1. monoclinic NaOH(010) surface, film 6.7 angstroms in thickness: PBE ionisation energy 4.0 eV
2. Na8Tl2Cl7FBr2 in No. 6: PBEsol ρ_calc 3.608 g/cm3, nearest-neighbor distance averaged over all atoms 2.760 Å, unit-cell edge length a 6.952 Å, b-axis length 4.012 Å, cell parameter along the c axis 16.99 Å, conventional unit-cell parameter β 98.03 degrees
3. NbW2MoS8 in No. 156: LDA (remark: doubtful) DOS near E_F (about ±0.4 eV) 0.187 states/eV per atom
4. Pd2Se3S in No. 4, bismuth incorporated on the selenium sublattice (Bi_Se) (site 3 of 3), 8.33% Bi doping: RPBE DOS near E_F (about ±0.4 eV) 0.553 states/eV per atom
5. MgNiO2(11-20) surface in No. 166, film 9.0 angstroms in thickness: PBE electron work function 4.1 eV
6. In3Al3As2Sb4 in No. 8: PBE volume per atom 31 A^3/atom
7. SnSi2O6 in C2: PBEsol (remark: doubtful) hole conductivity effective mass (directional harmonic mean) 3.063 m₀
8. Cs2GeCl6, (111) film, t ≈ 11 Å, outermost Cs atoms replaced with Ag: PBEsol EA 5.6 eV